Bi3SbTe6 [#6], +1.5% biaxial strain in the (001) plane
functional: PBEsol+D3(BJ)
remark: doubtful: the gap is so narrow that the bands may be crossed or inverted
theoretical energy band gap: 0.10 eV

NaAsF4 [R-3m], on the lattice of NaSbF4
functional: HSE06@PBE
theoretical energy band gap: 5.22 eV

SnPb2SeTe2 [#164]
functional: DFT (PBEsol)
theoretical energy band gap: 0.18 eV

PdPtCu6 [#225]
functional: r2SCAN meta-GGA
theoretical energy band gap: 0.00 eV

AuCuV2Te4 [#187], at 15 GPa
functional: PBEsol+SOC
theoretical energy band gap: 0.00 eV

WMoSSe3 [#156], -1% uniaxial strain along [11-20]
functional: GW (G₀W₀@LDA)
remark: doubtful
theoretical energy band gap: 1.08 eV

LaYAl2O6 [#121]
functional: WC
theoretical energy band gap: 3.63 eV

α-quartz SiO2 [#154], +0.75% biaxial strain in the (11-20) plane
functional: DFT (PBE)
theoretical energy band gap: 5.88 eV
experiment: unstrained SiO2 (quartz, P3121): band gap 9.0 eV (approximate)

In4Se3S [P-6m2]
functional: HSE06@PBE
theoretical energy band gap: 0.92 eV

FeTaO2S2 [P2/m], on the lattice of FeTaO2Se2
functional: DFT (PBEsol)
theoretical energy band gap: 0.00 eV

GeSi2 [#164], -2% biaxial strain in the (0001) plane
functional: GW (G₀W₀@PBEsol)
theoretical energy band gap: 0.78 eV

Zn2Ta2O7 [#227]
functional: r2SCAN0
theoretical energy band gap: 4.54 eV

monoclinic ZrO2 [#14]
functional: DFT (PBE)
theoretical energy band gap: 3.65 eV
experiment: band gap 5.83 eV (monoclinic, direct)

PbSnBi2 [#160], at 4 GPa
functional: DFT (PBE)
theoretical energy band gap: 0.00 eV

PbCdTe2 [#140]
functional: HSE06@PBE
theoretical energy band gap: 0.61 eV

WMo3Se8 [#25]
functional: DFT-LDA
theoretical energy band gap: 0.85 eV

Nb6AlIn [#200]
functional: r2SCAN meta-GGA
theoretical energy band gap: 0.00 eV

Ga8P7As [Cm], on the lattice of In8P7As
functional: HSE06 hybrid DFT
theoretical energy band gap: 0.59 eV

Li2BiNbO6 [R3], +0.5% uniaxial strain along [0001]
functional: HSE06@PBE
theoretical energy band gap: 3.06 eV

B11 TiCu, at 3 GPa
functional: DFT (PBE)
theoretical energy band gap: 0.00 eV

ZnMn2Se4 [Fd-3m]
functional: DFT (PBEsol)
theoretical energy band gap: 0.00 eV

Sc3BAlN5 [#8]
functional: HSE03
theoretical energy band gap: 1.67 eV

CsKGe2Br6 [#6], -3% uniaxial strain along [100], other dimensions held
functional: rev-vdW-DF2
theoretical energy band gap: 2.99 eV

Ba3HfTi2O9 [#99]
functional: r2SCANh
theoretical energy band gap: 2.97 eV